Computed values

formula  case  functional  remark  base-10 logarithm of the rate constant in s⁻¹ at 200 °C  base-10 logarithm of the rate constant in s⁻¹ at 300 °C  base-10 logarithm of the rate constant in s⁻¹ at 400 °C
inward hopping of O atoms at the NiSi(010) surface with Ni/Si termination  lattice setting b < a < c, most weakly held atom of the O overlayer at 10.4 × 10¹⁴ atoms/cm² (6 per cell), the remaining atoms left on the surface, initial state the most stable site at depth ≤ 2.15 Å, final state the most stable site at depth 2.15–4.3 Å  rev-vdW-DF2 + harmonic transition-state theory  not checked against measurements; a whole plane shifted sideways, so it may depend on the slab's size; metastable, as a structure with another adatom moved lies lower  -8.4  -4.7  -2.1